Crystal  Symmetry  System  Theory  Remark  Result
cubic ZnSc₂O₄  Fd3̄m  S incorporated on the O sublattice (SO), S doping level: 12.5%  r2SCAN+D3(BJ)  -  theoretical widest gap near the Fermi level 2.608 eV; theoretical gap between filled and empty levels 2.608 eV
Hf5TaC6  C2/m  (010) surface, 9.7 Å film  r2SCAN  doubtful  density of states within about 0.2 eV of the Fermi level 0.277 states/eV per atom
ZrPd2Al5  I4/mmm  (100) surface, 6.1 Å film  PBEsol  doubtful  density of states within about 0.2 eV of the Fermi level 0.494 states/eV per atom
trigonal VInMgCl₆  P312  -  N12-SX  -  largest spin moment on one atom 1.945 μB
cubic MoKCs₂F₆  Fm3̄m  Ra incorporated on the Cs sublattice (RaCs), 1 in every 6 substituted  r2SCAN  -  substitution energy 0.92 eV
monoclinic Ga₂Au₄Ag₄Sb  C2/m  -  r2SCAN  -  formation energy -0.03 eV/atom
orthorhombic CoMn  Pmma  (100)-oriented surface, film 11.6 angstroms in thickness  r2SCAN  -  theoretical band gap 0.00 eV
orthorhombic Co₁₂W₂TaTi  Amm2  Hf incorporated on the W sublattice (HfW) (site 1 of 2), 1 in every 4 substituted  PBEsol  -  density of states within about 0.4 eV of the Fermi level 1.069 states/eV per atom
PtPd3P  C2/m  Ir substituting for Pt, 1 in 6  r2SCAN+SOC  doubtful: it includes the strain energy of another functional's geometry  substitution energy 0.62 eV
tetragonal Ir₂CaGe₂  I4/mmm  neutral interstitial Ar (Arᵢ), 25-atom simulation cell, with respect to the elemental phases  r2SCAN+SOC  doubtful: it includes the strain energy of another functional's geometry  formation energy 7.13 eV
tetragonal CoHf₂N₂  I4/mmm  (001)-oriented surface, film 11.6 angstroms in thickness  LDA  -  density of states within about 0.2 eV of the Fermi level 0.412 states/eV per atom
tetragonal AlIr₂Ta₂Sb  I4̄2d  -  PET-MAD-S 1.6 (machine-learned potential)  -  formation energy -0.64 eV/atom
HfCoSi  Pnma  -  PBEsol  -  volume 14.0 Å³/atom
tetragonal Ru₂VMg  P4/mmm  (110)-oriented surface, film 8.4 angstroms in thickness  PBEsol  -  work function 4.56 eV
K2CuIrH6  P-3m1  (11-20) surface, 11.3 Å film  LDA  -  ionization potential 3.65 eV
tetragonal Bi₆O₈ICl  I4/mmm  -  MACE-MPA-0 (machine-learned potential)  -  formation energy -1.37 eV/atom
MnPd9Ga2  P4/mmm  neutral Pd vacancy (site 3 of 4), 48-atom cell  r2SCAN  not the ground state; doubtful  net spin moment of the cell 18.02 μB
tetragonal PdCo₂Ti₂  P4/mbm  -  r2SCAN+rVV10  -  volume 13.1 Å³/atom
monoclinic Al₂Ga₆N₅P₃  Cm  Si incorporated on the P sublattice (SiP) (site 3 of 3), 1 in every 6 substituted  PBEsol  -  density of states within about 0.4 eV of the Fermi level 0.073 states/eV per atom
In3GaTe2Se2  Pm  -  HSE06+D3  -  energy of mixing from In3GaSe4 and In3GaTe4 in the R3m structure 9.913 meV/atom
monoclinic MnHfO₄  P2/c  -  HSE06  not the ground state  theoretical widest gap near the Fermi level 2.438 eV; theoretical gap between filled and empty levels 2.438 eV; largest spin moment on one atom 2.917 μB
monoclinic Sc₂Y₃  C2/c  -  PBEsol  -  elastic Debye temperature 281.6 K
alpha-nickel(II) molybdate  -  Mg incorporated on the Mo sublattice (MgMo) (site 1 of 2), 1 in every 4 substituted  PBEsol+DMFT  -  largest lasting moment of a d shell in the paramagnet 1.798 μB; largest instantaneous moment of a d shell 1.862 μB
tetragonal HgLiCsSe₂  I4̄m2  Zn incorporated on the Li sublattice (ZnLi), 1 in every 5 substituted  HSE06  -  theoretical widest gap near the Fermi level 1.581 eV; theoretical gap between filled and empty levels 0.000 eV